{"formula": "Mg5Rh6Te (magnesium rhodium telluride)", "sg": "Cmmm", "xc": "r²SCAN", "bare intraband plasma frequency ħω_p [eV]": 4.31, "smallest principal value of unscreened ħω_p [eV]": 4.16, "lowest plasmon energy [eV]": 16.93, "plasmonic figure of merit −ε′/ε″ at 633 nm": 0.12, "solar absorptivity of the opaque material [%]": 42, "visible transmittance T_vis at a film thickness of 10 nm [%]": 26}
{"formula": "intermetallic FeRh4PdGa2", "sg": "P4/mmm", "xc": "r²SCAN", "bare intraband plasma frequency ħω_p [eV]": 4.32, "smallest principal value of unscreened ħω_p [eV]": 4.13, "solar absorptivity of the opaque material [%]": 40, "visible transmittance T_vis at a film thickness of 10 nm [%]": 16, "width of the hyperbolic frequency range [eV]": 0.00, "mean interband ε″ (800–2500 nm)": 30}
{"formula": "Mg8In2Bi", "sg": "C2/m", "xc": "r²SCAN", "bare intraband plasma frequency ħω_p [eV]": 6.14, "smallest principal value of unscreened ħω_p [eV]": 5.92, "lowest plasmon energy [eV]": 11.51, "plasmonic figure of merit −ε′/ε″ at 633 nm": 1.2, "solar absorptivity of the opaque material [%]": 18, "visible transmittance T_vis at a film thickness of 10 nm [%]": 17}
{"formula": "YbCu4Al8", "sg": "I4/mmm", "xc": "r²SCAN", "bare intraband plasma frequency ħω_p [eV]": 4.37, "smallest principal value of unscreened ħω_p [eV]": 4.17, "lowest plasmon energy [eV]": 16.35, "plasmonic figure of merit −ε′/ε″ at 633 nm": 0.10, "solar absorptivity of the opaque material [%]": 33, "visible transmittance T_vis at a film thickness of 10 nm [%]": 12}
{"formula": "intermetallic Sc2ZnIn", "sg": "Fm-3m", "xc": "r²SCAN", "bare intraband plasma frequency ħω_p [eV]": 3.22, "lowest plasmon energy [eV]": 12.86, "solar absorptivity of the opaque material [%]": 47, "visible transmittance T_vis at a film thickness of 10 nm [%]": 24, "mean interband ε″ (800–2500 nm)": 22}
{"formula": "intermetallic MnPdAuAl", "sg": "F-43m", "xc": "r²SCAN", "bare intraband plasma frequency ħω_p [eV]": 7.40, "lowest plasmon energy [eV]": 12.81, "plasmonic figure of merit −ε′/ε″ at 633 nm": 2.1, "solar absorptivity of the opaque material [%]": 29, "visible transmittance T_vis at a film thickness of 10 nm [%]": 58, "mean interband ε″ (800–2500 nm)": 17}
{"formula": "CaLaNi2Ge4", "sg": "Amm2", "xc": "r²SCAN", "bare intraband plasma frequency ħω_p [eV]": 4.43, "smallest principal value of unscreened ħω_p [eV]": 3.21, "lowest plasmon energy [eV]": 15.15, "solar absorptivity of the opaque material [%]": 46, "visible transmittance T_vis at a film thickness of 10 nm [%]": 33, "width of the hyperbolic frequency range [eV]": 0.00}
{"formula": "LaMg2Cu", "sg": "Cmcm", "xc": "r²SCAN", "bare intraband plasma frequency ħω_p [eV]": 3.40, "smallest principal value of unscreened ħω_p [eV]": 3.09, "lowest plasmon energy [eV]": 11.37, "plasmonic figure of merit −ε′/ε″ at 633 nm": 0.55, "solar absorptivity of the opaque material [%]": 35, "visible transmittance T_vis at a film thickness of 10 nm [%]": 23}
{"formula": "intermetallic CaMg6Ag4", "sg": "P-6m2", "xc": "r²SCAN", "bare intraband plasma frequency ħω_p [eV]": 5.57, "smallest principal value of unscreened ħω_p [eV]": 4.78, "lowest plasmon energy [eV]": 8.78, "plasmonic figure of merit −ε′/ε″ at 633 nm": 2.6, "solar absorptivity of the opaque material [%]": 16, "visible transmittance T_vis at a film thickness of 10 nm [%]": 40}
{"formula": "Cu2AlGeS4", "sg": "I-42m", "xc": "r²SCAN", "bare intraband plasma frequency ħω_p [eV]": 2.36, "smallest principal value of unscreened ħω_p [eV]": 0.92, "lowest plasmon energy [eV]": 18.78, "interband absorption onset energy [eV]": 0.86, "solar absorptivity of the opaque material [%]": 74, "visible transmittance T_vis at a film thickness of 10 nm [%]": 63}
{"formula": "intermetallic TaNbVW", "sg": "F-43m", "xc": "r²SCAN", "bare intraband plasma frequency ħω_p [eV]": 5.03, "lowest plasmon energy [eV]": 14.93, "solar absorptivity of the opaque material [%]": 37, "visible transmittance T_vis at a film thickness of 10 nm [%]": 21, "mean interband ε″ (800–2500 nm)": 48}
{"formula": "Ca2Ir3PdGa4", "sg": "P-4m2", "xc": "r²SCAN", "bare intraband plasma frequency ħω_p [eV]": 4.05, "smallest principal value of unscreened ħω_p [eV]": 3.43, "lowest plasmon energy [eV]": 13.74, "plasmonic figure of merit −ε′/ε″ at 633 nm": 0.29, "solar absorptivity of the opaque material [%]": 37, "visible transmittance T_vis at a film thickness of 10 nm [%]": 23}
{"formula": "Ce2NiO2Se2", "sg": "P-4m2", "xc": "r²SCAN", "bare intraband plasma frequency ħω_p [eV]": 1.06, "smallest principal value of unscreened ħω_p [eV]": 0.64, "lowest plasmon energy [eV]": 15.50, "solar absorptivity of the opaque material [%]": 69, "visible transmittance T_vis at a film thickness of 10 nm [%]": 65, "width of the hyperbolic frequency range [eV]": 0.00}
{"formula": "BaNbTeO6", "sg": "P-31c", "xc": "r²SCAN", "bare intraband plasma frequency ħω_p [eV]": 1.86, "smallest principal value of unscreened ħω_p [eV]": 0.25, "lowest plasmon energy [eV]": 0.93, "interband absorption onset energy [eV]": 1.56, "transparency window width above the plasmon energy [eV]": 0.63, "solar absorptivity of the opaque material [%]": 81}
{"formula": "Y5Rh4Cu", "sg": "P4/mmm", "xc": "r²SCAN", "bare intraband plasma frequency ħω_p [eV]": 4.31, "smallest principal value of unscreened ħω_p [eV]": 3.95, "lowest plasmon energy [eV]": 11.48, "plasmonic figure of merit −ε′/ε″ at 633 nm": 0.66, "solar absorptivity of the opaque material [%]": 39, "visible transmittance T_vis at a film thickness of 10 nm [%]": 48}
{"formula": "MgPd4P2", "sg": "Cmmm", "xc": "r²SCAN", "bare intraband plasma frequency ħω_p [eV]": 3.92, "smallest principal value of unscreened ħω_p [eV]": 3.38, "lowest plasmon energy [eV]": 15.90, "plasmonic figure of merit −ε′/ε″ at 633 nm": 0.37, "solar absorptivity of the opaque material [%]": 41, "visible transmittance T_vis at a film thickness of 10 nm [%]": 33}